{"compound": "ordered Hf0.5Zr0.5O2", "space_group": "No. 7", "system": "W–Y defect pair (W(Hf)–Y(Hf)), polar orthorhombic phase, Hf and Zr in alternate (001) planes, charge -1, spin 1, about C1 symmetry, nucleus: Zr with 7 O at 2.04 to 2.31 Å, 3.43 Å from the atom with the most spin", "method": "DD-PBE0 on HSE06 geometries", "remark": "hardly checked against measurements for such a metal; the isotropic part is numerically unsure by about 3 MHz; the isotropic part lacks core polarization", "⁹¹Zr Fermi contact term A_iso [MHz]": -4.79}
{"compound": "monoclinic ZrO2", "system": "Ga–Nb defect pair (Ga(Zr)–Nb(Zr)), charge +1, spin 1/2, about C1 symmetry, nucleus: Zr with 7 O at 2.04 to 2.27 Å, 2.27 Å from the atom with the most spin", "method": "PBEsol on HSE06 geometries", "remark": "a lower, rearranged state exists; the isotropic part is numerically unsure by about 3 MHz; the isotropic part lacks core polarization", "⁹¹Zr Fermi contact term A_iso [MHz]": 8.74}
{"compound": "ZrSiO4", "space_group": "I41/amd", "system": "P on Si's site next to P on Si's site, charge +1, spin 1/2, about Cs symmetry, nucleus: Zr with 8 O at 2.18 to 2.37 Å, with the most spin", "method": "r2SCAN on HSE06 geometries", "remark": "hardly checked against measurements for such a metal; this charge is never the stable one; much of the isotropic part may be the PAW potential's error; the isotropic part is numerically unsure by about 3 MHz; the orbital term is left out, and may be large; the isotropic part lacks core polarization; in a test radical the isotropic part was over 25% off the all-electron value", "⁹¹Zr Fermi contact term A_iso [MHz]": 165}